DFT results

When a neutral Cu vacancy in Ta3Cu2 [I4/mmm] (25-atom cell, Cu-rich) is calculated with DFT-PBEsol, the E_form is 1.66 eV. We ran DFT-PBEsol on a (101) slab of CuNi4Co [P4/mmm] (d_slab = 4.8 Å) and found that its surface energy γ is 2.58 J/m². When Hf5Se9Te [P3m1] is calculated with optB88-vdW, the DOS within ~0.4 eV of E_F is 0.177 states/eV per atom. When Fe4MnGe3 [Im-3m] is calculated with TM, the calculated band gap is 0.00 eV. When the As(N) defect in WC-type TaN (1 in every 18 substituted) is calculated with DFT-PBEsol, the DOS within ~0.4 eV of E_F is 0.065 states/eV per atom. We ran DFT-r2SCAN on the Ge(P) defect in beta′-NiLiPO4 (1 in every 6 substituted) and found that its substitution energy is 4.73 eV. When a 2D sheet of SnSSe [P63mc] (3-layer) is calculated with LAK, the electron effective mass m* is 0.35 m_e. When the neutral Ga(Te) defect in a sheet of Ga2TeSe (32 atoms/cell) is calculated with r2SCAN+D3(BJ) (remark: doubtful), the EA is 4.76 eV.